CsCu2I3 (cesium copper iodide) in Cmcm was studied in r²SCAN, where its E_f equals -0.74 eV per atom.